Calculations on TiAg [Pm-3m] with GW (G0W0 from PBEsol) yield a near-Fermi-level density of states (DOS, window half-width ≈ 0.2 eV) of 0.910 states/eV per atom and a DOS spin polarization near E_F of 9.40 %.

With PET-OMAD-S (machine-learned potential), we obtain for ordered K₀.₅Rb₀.₅CaAs₀.₅Sb₀.₅ [P4mm] a frequency of the lowest Γ-point optical mode (negative values denote imaginary frequencies) of 44.77 1/cm.